rev-vdW-DF2//r²SCAN+rVV10 gives the reaction O-H* + Hf(NMe2)4 → O-Hf(NMe2)3* + HNMe2 (first ligand exchange) on hydroxylated wurtzite-structure ZnO(10$\bar{1}$0) slab with 3.0 on-top OH, 3.0 bridging OH and 3.0 H$_2$O per nm² (1.34 nm² slab cell) (remark: not checked against measurements; includes a rearrangement after desorption) an energy of desorption of the gaseous product of -0.01 eV. TASK predicts that interstitial H near the Ge(001)/HfO$_2$ interface (1.2 Å into the Ge from interface 2, the lower (001) face of Ge against HfO2, bonded to 1 O at charge +1, bonded to 1 O at charge -1) (remark: one site in one model; a metastable level in HSE06; includes a wider rearrangement of the stack; the H stays a proton, with its electrons on the stack's own atoms; its depth differs with its charge; the same calculation in HSE06 missed its lab check) has an energy of the 0/-1 charge transition level above the valence-band maximum of germanium of 0.66 eV. RPBE gives C replacing Si at the NiSi$_2$(111)/TiN(111) coincidence interface (Si-terminated NiSi$_2$, N-terminated TiN) (0.88 nm² of interface per solute atom, surface cell ratio 7:12, relative rotation 10.9°, residual TiN strain -2.8% / -2.8%) (remark: not checked against measurements; an idealized interface, with no sites tried inside the TiN; the solute relaxes over 1 Å off that site) a segregation energy from its most stable form, off the lattice sites beside an empty Si site, in bulk NiSi2 (negative if bound) (most stable site) of -1.38 eV. HSE06-D3(BJ)//r²SCAN+rVV10 gives the etch step *AlCl + *OH + HF(g) → *AlCl-F + H2O(g) (HF turning OH into H2O) on chlorinated α-Al$_2$O$_3$(0001) (terminal Cl: 5.1 nm⁻², bridging OH: 5.1 nm⁻²) (periodic slab with a lateral area of 1.37 nm²) (remark: not checked against measurements) an initial-state adsorption energy E$_{ad}$ (negative for binding) of -0.42 eV and a reaction energy from separated reactants to separated products of -0.02 eV. rev-vdW-DF2 predicts that a single S adatom on bare TiN(111), ending in Ti (remark: the program warned about an electronic state) has a nearest Ti neighbor distance at the minimum-energy binding site of 2.42 Å, a height above the topmost atom of the clean surface at the most stable adsorption site of 1.74 Å, a Bader charge q in the most favorable site of -1.13 e and an abs(m$_s$) of the adatom from Hirshfeld partitioning, lowest-energy adsorption site of 0.04 μB. a collision-limit estimate on r²SCAN-D4//PBE0-D3(BJ) gives the gas-phase reaction Mo(PF3)5 → Mo(PF3)4 + PF3 (remark: not checked against measurements) a log10(k∞,max/s⁻¹) at 200 °C of 0.4, a log10(k∞,max/s⁻¹) at 300 °C of 3.6 and a log10(k∞,max/s⁻¹) at 400 °C of 5.9. RPBE ΔSCF on r²SCAN+rVV10 geometries predicts that a C atom (in C8H10O2Ru; bonded to 2 H, C and Ru; one of 2 alike) of the adsorbed product of the step Ru(dmbd)(CO)3 → Ru(dmbd)(CO)2* + CO* (dmbd = 2,3-dimethylbutadiene) on bare Ta(110) (coverage 0.81 per nm²) (remark: not checked against measurements; the product may have lower forms) has a core-level C 1s binding-energy shift (relative to C bonded to 2 H, C and Ru in gaseous Ru(dmbd)(CO)3, after adding the adsorbate-free surface's work function) of -1.67 eV. r²SCAN ΔSCF gives the Hf$_{Zr}$–F$_{O}$ complex in monoclinic O$_2$Zr (charge +1, on the O site with 3 Zr at 2.05 to 2.16 Å, atom: O with 1 Hf at 2.07 Å and 3 Zr at 2.16 to 2.29 Å, 2.1 Å from the defect) (remark: such values missed their lab check) an O 1s XPS chemical shift vs. the equivalent site in the defect-free crystal of 0.38 eV, an O 1s core-level binding energy shift relative to the average over O sites in the perfect crystal of 0.60 eV, an initial-state contribution to the O 1s core-level shift relative to the same site in the perfect crystal of 0.30 eV and a final-state relaxation contribution to the O 1s BE shift from the perfect-lattice value at the same site of 0.08 eV. r²SCAN-D4//ωB97X-D3(BJ) predicts that electron-impact ion-pair formation from gas-phase PH$_2$(NiPr$_2$) giving PH(NiPr$_2$)⁺ and H⁻ (remark: not checked against measurements) has a thermochemical reaction threshold ΔE(0 K) of 8.68 eV. HSE06 gives a Si vacancy near the interface of SiO2 on Si(001) under 1.5% biaxial tension (2.1 Å into the Si from interface 1, Si coordination 4) (remark: one site in one model; shallow levels aren't counted; the defect moves or rebonds away from this site; includes a wider rearrangement of the stack; its rebonding leaves an atom further out short of a bond) a stable defect charge at the n-type limit of the Si gap (E$_F$ = E$_{CBM}$) of -1 e. r²SCAN+rVV10 predicts that the etch step *Hf + *OH + HF(g) + HF(g) → *Hf-F + HF(g) + H2O(g) (HF turning OH into H2O, with a second HF as the proton's relay) on OH-terminated a-HfO$_2$, 6.7 OH/nm² (lateral cell area of 1.19 nm²) (remark: not checked against measurements; a better way to the gas may need less; no saddle was found; one patch of a glass that a learned potential made; the barrier from the intact adsorbed state is unknown) has an effective barrier including desorption, defined as the largest rise from any state to a later state of 2.07 eV. HSE06 on r²SCAN+rVV10 geometries predicts that polar orthorhombic (Pca21) HfO2 with Sc on 6.25% of the cation sites and W on 3.12% of the cation sites (stress-free, one quasi-random Hf29Sc2WO64 cell) (remark: not checked against measurements) has a theoretical band gap E$_g$ (counting any defect levels) of 3.9 eV. RPBE//rev-vdW-DF2 gives cyclo[CH(SiCl$_2$)CHCHCHCH]_ads → cyclo[CH(SiCl)CHCHCHCH]_ads + Cl_ads at the Si/Ti-terminated Ti$_5$Si$_3$(0001) surface (remark: the program warned about an electronic state; the path may rise further; only an estimate, as no saddle converged; the top lies below the separated reactants or products) an E$_{TS}$ − E$_{IS}$, with the adsorbed reactant as initial state of -0.11 eV. r²SCAN gives a Zn atom (bonded to 4 O; 2.75 Å from the defect) at interstitial H (charge +1; as a hydroxyl; nearest metals Zn at 2.4 Å, Zn at 2.4 Å, Zn at 2.6 Å, Ga at 2.7 Å and Zn at 2.7 Å) in gallium zinc oxide (amorphous, 1 Ga per 1 Zn) (remark: not checked against measurements; a learned potential made the glass; includes a lasting rearrangement of the glass; without the cell's charged background, about 0.2 eV higher per unit of positive charge; with the core hole its sign may differ) a Zn 1s binding energy shift without final-state effects, relative to the Zn average in the defect-free film of 0.04 eV and an initial-state ΔBE(Zn 1s) vs. the same atom without the defect of 0.05 eV. HSE06 predicts that an Al vacancy near the interface of SiO2 on the polar faces of Al0.25Ga0.75N (5.9 Å into the Al0.25Ga0.75N from interface 1, the metal face, (0001), of Al0.25Ga0.75N against SiO2, at a site bonded to 4 N) (remark: one site in one model; a broken-symmetry spin state) has a net spin magnetic moment in charge state +1 of 0.00 μB, a shortest distance between N atoms on opposite sides of the vacancy, charge state +1 of 3.51 Å and a Hirshfeld spin on the main spin-bearing atom, N, q = +1 of 0.76 μB. r²SCAN+rVV10 predicts that a Cl atom (bonded to Si, and to Ni of the surface) of intact adsorbed SiCl2 on bare NiSi(010), in the setting Pnma, whose b is the shortest axis (coverage 0.89 per nm²) (remark: the thin slab distorts; the surface is metastable, as it has a lower form; at best metastable, as a reacted form is lower) has a length of the Cl–Si bond of 2.15 Å, a r(Cl_ads–Ni_surf) of 2.47 Å and a height h above the top non-H atom of the adsorbate-free slab of 2.3 Å.